Computed values

At the r2SCAN + Boltzmann transport with a constant mean free path level, YMgAg (P-62m) (r2SCAN structure) (remark: this method missed its lab check; so anisotropic that a polycrystal's value can lie far from the mean) shows an ordinary Hall coefficient R_0 at 295 K in a weak field parallel to a (negative for electron-like carriers) of 1.47 ×10⁻¹⁰ m³/C, an ordinary Hall coefficient R_0 in the low-field limit (T = 295 K, H ∥ c, negative for electrons) of 5.60 ×10⁻¹⁰ m³/C and an ordinary R_H at 295 K (low-field limit, directional average, negative if electron-like) of 2.85 ×10⁻¹⁰ m³/C.
According to transition-state theory on optB88-vdW//r2SCAN+rVV10, isopropanol adsorbed on bare ruthenium(0001) (1.01 nm² cell, gas at 10 Pa) (remark: not checked against measurements) has a log10(equilibrium coverage) of the molecularly adsorbed species at 250 °C, as a fraction of sites and with reactions neglected of -3.8.
At the r2SCAN+rVV10//rev-vdW-DF2 level, Si-terminated PtSi(011) bearing a SiCl adlayer (axes b < a < c) (1.58 nm² cell) (remark: not checked against measurements) shows a coverage-dependent average formation energy per adsorbate, θ = 0.6 nm⁻², relative to SiH4, HCl and H2 in the gas phase of -1.21 eV, a coverage-dependent average formation energy per adsorbate, θ = 2.5 nm⁻², relative to SiH4, HCl and H2 in the gas phase of -1.40 eV, a coverage-dependent average formation energy per adsorbate, θ = 3.8 nm⁻², relative to SiH4, HCl and H2 in the gas phase of -1.36 eV, a coverage-dependent average formation energy per adsorbate, θ = 6.3 nm⁻², relative to SiH4, HCl and H2 in the gas phase of -1.34 eV, a coverage-dependent average formation energy per adsorbate, θ = 8.2 nm⁻², relative to SiH4, HCl and H2 in the gas phase of -1.26 eV and a coverage-dependent average formation energy per adsorbate, θ = 8.9 nm⁻², relative to SiH4, HCl and H2 in the gas phase of -1.19 eV.
According to RPBE on rescaled r2SCAN geometries (VASP), substitutional Au on the Al site at the (111) intrinsic stacking fault in Al (aluminum) (Fm-3m) (relative to its site in the bulk) (remark: not checked against measurements) has a site energy at 1.2 Å from the fault center (hexagonal stacking) of 0.010 eV, a relative energy of the site with local cubic stacking at a distance of 3.5 Å from the middle of the fault of 0.053 eV and a relative energy of the site with local cubic stacking at a distance of 5.8 Å from the middle of the fault of -0.039 eV.